Calculated properties

Within rev-vdW-DF2, an ordered monolayer of the amine C8H19N (R-NH2 → RNH2*, R = octyl) on clean RuAl(110) (molecules packed at 3.19 per nm², 2 to a cell) (remark: this kind of calculation missed its lab check; r2SCAN+rVV10's magnetism here may be an artefact; such changes were mostly too negative) is found to have a Φ_coated − Φ_uncoated of -2.31 eV.

Within r2SCAN with HSE06 band edges + a polaron self-interaction correction, As on Ta's site in Aurivillius-phase SrBi2Ta2O9 [Cmc21] is found to have a ZPL (e⁻ capture at q = +1) of 2.99 eV, a relaxation energy for electron capture in charge state +1 of 1.11 eV, an average phonon energy ⟨ħω⟩ for electron trapping at a defect of charge +1 of 55 meV, a Huang–Rhys factor S (lower bound, electron capture, q = +1) of 20.1, a classical barrier for nonradiative electron capture in the +1 charge state of 0.79 eV and a PL FWHM (300 K, electron capture, initial charge +1) of 0.66 eV.

Within r2SCAN molecular dynamics, the recoil ejection of F from the surface of reconstructed a-SiO2 surface with free OH groups, further modified with 0.7 HF per nm² (PKA: outermost F with 1 F–Si bond to the surface, E_PKA = 8.694 eV, direction: outward normal, cell: 1.45 nm², temperature: 0 K, one trajectory) (remark: a learned potential made the glass) is found to have a magnetisation integrated within the F's atomic spheres at t = 5.97 fs of 0.00 Bohr magnetons, a magnetisation integrated within the F's atomic spheres at t = 13.03 fs of 0.00 Bohr magnetons, a magnetisation integrated within the F's atomic spheres at t = 21.64 fs of 0.33 Bohr magnetons, a magnetisation integrated within the F's atomic spheres at t = 30.64 fs of 0.51 Bohr magnetons, a magnetisation integrated within the F's atomic spheres at t = 42.64 fs of 0.57 Bohr magnetons and a magnetisation integrated within the F's atomic spheres at t = 54.64 fs of 0.55 Bohr magnetons.

Within HSE06, the N_O–V_In complex in bixbyite In2O3 (0 charge state, total spin 1, In site with 6 bonds to O averaging 2.19 Å, approximate point group C1) (remark: such values missed their lab check; not corrected for spin contamination) is found to have an axial ZFS DSS from the spin-spin interaction alone of 33186 MHz and a magnitude of the zero-field splitting parameter E (spin-spin contribution only) of 358 MHz.